Q: What does r2SCAN give for KAuO2 in Cmcm?
A: The conduction-band effective mass is 1.20 m_e.

Q: What does r2SCAN+U give for FeRu3O6 in Cmmm?
A: The real permittivity ε′ at 633 nm is 0.36 and the imaginary part of the dielectric function at 633 nm is 4.8.

Task: estimate the r2SCAN result for orthorhombic Au$_4$Sn$_5$Bi in Immm.
Answer: magnitude of m$_s$(Bi) with SOC 0.00 Bohr magnetons

Task: estimate the r2SCAN+U result for monoclinic InVF$_4$ in C2/c.
Answer: mean Bader charge on indium atoms 0.93 e, mean Bader charge on vanadium atoms 2.14 e and mean Bader charge on fluorine atoms -0.77 e

Q: What does r2SCAN+rVV10 give for monoclinic AgScSnTe$_3$ in P2$_1$/m?
A: The ρ is 6.48 g cm⁻³.

Task: estimate the r2SCAN result for La2Ni2Cu in P4/mbm.
Answer: average QTAIM atomic volume of La 22.1 Å³, average QTAIM atomic volume of Ni 18.4 Å³ and average QTAIM atomic volume of Cu 21.8 Å³

Task: estimate the r2SCAN result for orthorhombic BiRu$_2$O$_7$ in I2$_1$2$_1$2$_1$.
Answer: n(O 2p) per atom summed over filled states 4.8 and occupied O 2p band centre relative to E$_F$ -3.70 eV

Task: estimate the r2SCAN result for monoclinic La$_3$NiIn in C2/m.
Answer: perceptual lightness L* 81, colour parameter a* 0.00, CIELAB b* 3 and colour coordinate C* (CIELAB) 3

Q: What does r2SCAN give for BaSrGa4 in P6/mmm?
A: The d$_{NN}$(Ga–Ga) is 2.52 Å, the NN Sr–Ga separation is 3.47 Å and the NN Ba–Ga separation is 3.61 Å.

Q: What does r2SCAN+rVV10 give for monoclinic Sn$_3$S$_2$Br$_2$ in C2/m?
A: The effective mass of holes at 30° to the ab-plane normal is 0.19 m_e, the m$_h$* (∥ b) is 0.82 m_e and the hole effective mass at 12° from [10−1] is 1.1 m_e.

Q: What does r2SCAN give for rhombohedral Hf$_4$Co$_3$Ni in R-3m?
A: The NN Hf–Co separation is 2.74 Å and the NN Hf–Ni separation is 2.74 Å.

Q: What does r2SCAN give for orthorhombic LaMgNiAl in Amm2?
A: The La 5d PDOS at E$_F$ (states/eV/La atom) is 0.79, the La 4f PDOS at E$_F$ (states/eV/La atom) is 0.066, the Ni 3d PDOS at E$_F$ (states/eV/Ni atom) is 0.22 and the Al 3p PDOS at E$_F$ (states/eV/Al atom) is 0.24.